First-principles data

A (001)-oriented surface of GeSiO₄ (space group #14) (7.1 Å thin film) was studied in HSE06@PBE, where its computed lowest direct band-gap energy E_dir equals 4.865 eV.

A neutral gallium monovacancy (site 2 of 6) in AlGa₆As₆Sb (space group #1) (28-atom cell, μi = μi(pure element)) was studied in RPBE (remark: doubtful: it includes the strain energy of another functional's geometry), where its formation energy equals 2.49 eV.

Experimentally, HfTiO4 (orthorhombic, Pbcn) has an optical gap of 3.42 eV (nanostructure, nanocrystalline sputtered film, allowed indirect transition, optical transmission). A (001)-oriented surface of hafnium titanate (space group #13) (7.7 Å thin film) was studied in HSE06, where its computed band gap equals 3.79 eV.

AgInTe2 (space group R-3m) was studied in PBEsol, where its density of electronic states g(E) within roughly 0.4 eV on either side of the Fermi level equals 0.472 states/eV per atom.

A (112̄0)-oriented surface of TiRbCsF₆ (space group #156) (9.1 Å thin film) was studied in PBE, where its ionization potential (IP) equals 7.86 eV.

Cs₂SiAs₂ (space group #72) was studied in PBE+D3(BJ), where its computed band gap equals 1.05 eV.

Within LDA, cesium hexafluoroplatinate(IV) (space group #225) is found to have a CBM effective mass of 2.04 m_0.

Within PBE, titanium monosilicide (space group #65) is found to have a density of electronic states g(E) within roughly 0.2 eV on either side of the Fermi level of 0.540 states/eV per atom.

A (001)-oriented surface of cubic zirconium oxysulfide (8.5 Å thin film) was studied in RPBE (remark: doubtful: it includes the strain energy of another functional's geometry), where its surface energy γ equals 1.39 J m-2.

ZrMo3Se3Te5 (space group Pm) was studied in PBE+D3(BJ), where its ΔEf equals -0.44 eV atom⁻¹.

Within PBE, a (111)-oriented surface of fluorite calcium fluoride (9.6 Å thin film) is found to have a mean NN distance of 2.381 Å, a slab thickness between the outermost nuclei of 7.990 Å and a closest atom–atom distance of 2.376 Å.

A neutral F interstitial in CdPtF6 (space group R-3) (32-atom cell) was studied in r2SCAN, where its net μ_spin per cell equals 1 μ_B and its largest local spin magnetic moment μ_spin equals 0.156 μ_B.

Within PET-OMat-S+D3(BJ) (machine-learned potential), a substitutional magnesium impurity at the aluminum site (site 1 of 2) in Al₂InAs₃ (space group #156) (biaxially strained by -1% in the (0001) plane ({111} in cubic notation), substituted fraction 1/8) is found to have an energy of substitution of 0.40 eV.

A neutral Se-on-S antisite in Cd2SSe (space group R3m) (28-atom cell, from the pure elements) was studied in PBE+D3 (remark: doubtful: it includes the strain energy of another functional's geometry), where its formation energy equals 0.21 eV.

GaAl2Sb3 (space group P3m1) was studied in PET-OMAD-S (machine-learned potential), where its ΔEf equals -0.12 eV atom⁻¹.

Within PBE, a (112̄0)-oriented surface of NiCoSi₂As₂ (space group #160) (4.1 Å thin film) is found to have a surface energy γ of 0.74 J m-2.

GaInTe₂ (space group #23) was studied in LDA, where its Γ-point frequency of the computational cell's topmost phonon branch equals 205.9 1/cm.

Within PBEsol, the (100) surface of Si3C2Ge (space group I-4m2) (9.8 Å film) is found to have a work function φ of 4.52 eV.

Within PET-MAD-S 1.6 (machine-learned potential), Si₆Sn₃GeC₂ (space group #143) is found to have an arithmetic mean of the Voigt and Reuss shear moduli of 59.21 GPa, a polycrystalline Young's modulus (Hill) of 146.5 GPa, a Γ-point frequency of the computational cell's topmost phonon branch of 751.2 1/cm, an E_mix (ref. Si₂SnGe and Si₂SnC, both P31m) of -39.95 meV per atom, a νH of 0.237 and a longitudinal wave velocity of the polycrystalline aggregate of 6.193 km/s.

A (101̄0)-oriented surface of α-lithium nitride (12.5 Å thin film) was studied in HSE06@PBE, where its computed lowest direct band-gap energy E_dir equals 2.092 eV.

A (0001)-oriented surface of aluminium sulfide (space group #167) (10.9 Å thin film) was studied in optB86b-vdW (remark: doubtful: it includes the strain energy of another functional's geometry), where its surface energy γ equals 0.41 J m-2.

A neutral Se interstitial in Mg2Cd3Hg3Se8 (space group P222) (32-atom cell, from the pure elements) was studied in PET-OMat-S (machine-learned potential), where its formation energy equals 1.21 eV.

A neutral niobium monovacancy in lithium niobite (LiNbO₂) (32-atom supercell) was studied in PBEsol (remark: doubtful: the moment doesn't fit the electron count, so bands are partly filled on this k-mesh), where its computed occupied-unoccupied gap equals 0.000 eV.

Within PBE+D3, a substitutional lead impurity at the indium site (site 1 of 3) in GaIn₃Se₃S (space group #156) (at a (0001) biaxial strain of +3% (ordered structure's axes), site fraction 1/12) (remark: doubtful: the moment doesn't fit the electron count, so bands are partly filled on this k-mesh) is found to have a net μ_spin per cell of 0.666 μ_B and a largest local spin magnetic moment μ_spin of 0.163 μ_B.

Within PBEsol, Sb substituting for Se in Zn2SeTe (space group R3m) (1 in 7) (remark: doubtful: the moment doesn't fit the electron count, so bands are partly filled on this k-mesh) is found to have a net μ_spin per cell of 0.605 μ_B and a largest local spin magnetic moment μ_spin of 0.064 μ_B.

A thin film exposing the (010) face of ZrWSi₂ (film thickness ~10 Å, plane indexed on the ordered lattice, Hf replacing the outermost Zr atoms) was studied in PBE, where its mean NN distance equals 2.519 Å, its vertical distance between the top and bottom atoms equals 8.932 Å and its distance from a substituted site to the nearest host atom in the film equals 2.532 Å.

Within PBEsol, a substitutional arsenic impurity at the germanium site (site 1 of 2) in Ge₂Sn₃ (space group #12) (1-in-12 replacement) is found to have an energy of substitution of 0.24 eV.

Within rVV10, a sheet of WMoO6 (space group Pmn21) (3 layers) (remark: doubtful) is found to have an E_vac − E_CBM of 6.97 eV.

Within MACE-MPA-0+D3(BJ) (machine-learned potential), ZnCdSe2 (space group P-4m2) (remark: doubtful: the cell and its end members may not have kept one structure) is found to have an E_mix (ref. ZnSe and CdSe, both P4/nmm) of 52.25 meV per atom.

TiAgAl2 (space group P4/mmm) was studied in r2SCAN, where its density of electronic states g(E) within roughly 0.4 eV on either side of the Fermi level equals 0.450 states/eV per atom.

Mg3NiO4 (space group Pm-3m) was studied in r2SCAN (remark: not the ground state; doubtful), where its largest local spin magnetic moment μ_spin equals 1.708 μ_B.

The (11-20) surface of Sn2CGe (space group R3m) (3.9 Å film) was studied in PBE (remark: doubtful: it includes the strain energy of another functional's geometry), where its surface energy γ equals 0.47 J m-2.